DFT results

Crystal; Space group; Functional; Result
Mg3Cd2ZnO6; C2/m; MACE-MPA-0 (machine-learned potential); "Hill shear modulus 64.16 GPa; Hill-averaged Young's modulus 166.7 GPa; highest Gamma-point phonon wavenumber of the calculated cell 513.4 cm⁻¹; ΔH_mix relative to Mg5ZnO6 (C2/m) and Cd5ZnO6 (C2/m) 45.13 meV atom⁻¹"
CoNi3GeSi3; Pm; PET-OMat-S (machine-learned potential); "Hill shear modulus 66.78 GPa; Hill-averaged Young's modulus 176.4 GPa; highest Gamma-point phonon wavenumber of the calculated cell 401.0 cm⁻¹; Hill-averaged Poisson ratio 0.321; longitudinal acoustic velocity (polycrystalline average) 6.208 km s⁻¹; isotropic aggregate V_S 3.190 km s⁻¹"
TaW2Si6; C2/m; PET-OMat-S (machine-learned potential); "Hill shear modulus 151.1 GPa; Hill-averaged Young's modulus 362.7 GPa; Hill-averaged Poisson ratio 0.201; longitudinal acoustic velocity (polycrystalline average) 6.539 km s⁻¹; isotropic aggregate V_S 4.002 km s⁻¹; Θ_D (elastic) 545.4 K"
Pt2AgCu4Al3; Cm; MACE-MPA-0 (machine-learned potential); "Hill shear modulus 39.76 GPa; Hill-averaged Young's modulus 107.0 GPa; Hill-averaged Poisson ratio 0.345; longitudinal acoustic velocity (polycrystalline average) 4.284 km s⁻¹; isotropic aggregate V_S 2.082 km s⁻¹; Θ_D (elastic) 281.9 K"